{"formula": "(10-10) hexagonal GaMnY₃S₇ surface", "sg": "P6₃", "case": "top layer half a plane of Mn, then S, from the bulk band edges", "xc": "HSE06", "valence band maximum below the vacuum level [eV]": 5.5}
{"formula": "(10-1) triclinic CuGeF₆ surface", "sg": "P-1", "case": "top layer F, then 2 F, from the bulk band edges", "xc": "HSE06", "valence band maximum below the vacuum level [eV]": 10.2}
{"formula": "Y2Ag3BiS6", "sg": "C2/m", "case": "(20-1) surface, ending in half a plane of Ag over Ag and 3 S, from the bulk band edges", "xc": "r2SCAN", "valence band maximum below the vacuum level [eV]": 4.6}
{"formula": "(11-20) trigonal GaInNiF₆ surface", "sg": "P312", "case": "top layer F, then F and F, from the bulk band edges", "xc": "r2SCAN+U", "valence band maximum below the vacuum level [eV]": 6.6}
{"formula": "(10-11) rosiaite-type SrSb₂O₆ surface", "case": "top layer O, then O and Sb, from the bulk band edges", "xc": "HSE06", "valence band maximum below the vacuum level [eV]": 8.8}
{"formula": "(110) monoclinic Cu₂GdO₄ surface", "sg": "C2/c", "case": "top layer half a plane of Cu, then GdO, from the bulk band edges", "xc": "r2SCAN", "valence band maximum below the vacuum level [eV]": 5.3}
{"formula": "(01-120) rhombohedral Cd₅Te₄S surface", "sg": "R3m", "case": "top layer Cd₅Te₄S, then Cd₅Te₄S, from the bulk band edges", "xc": "HSE06", "valence band maximum below the vacuum level [eV]": 5.6}
{"formula": "(001) monoclinic Mg(NO₃)₂·2H₂O surface", "sg": "P2₁/c", "case": "top layer O, then half a plane of O and N, from the bulk band edges", "xc": "r2SCAN+rVV10", "valence band maximum below the vacuum level [eV]": 8.3}
{"formula": "(100) monoclinic Mo₅Bi₁₄O₃₆ surface", "sg": "C2", "case": "top layer O, then BiO, from the bulk band edges", "xc": "r2SCAN", "valence band maximum below the vacuum level [eV]": 6.7}
{"formula": "(001) tetragonal Mn₂CaSr₃O₈ surface", "sg": "P4mm", "case": "top layer O, then Sr, MnO₂ and Sr, from the bulk band edges", "xc": "r2SCAN+U", "valence band maximum below the vacuum level [eV]": 3.8}
{"formula": "(010) monoclinic TiC₂O₆ surface", "sg": "P2₁/c", "case": "top layer O, then Ti, from the bulk band edges", "xc": "HSE06", "valence band maximum below the vacuum level [eV]": 10.6}
{"formula": "Ba4Hf3O10", "sg": "I4/mmm", "case": "(105) surface, ending in half a plane of Ba2O over O, from the bulk band edges", "xc": "r2SCAN", "valence band maximum below the vacuum level [eV]": 4.4}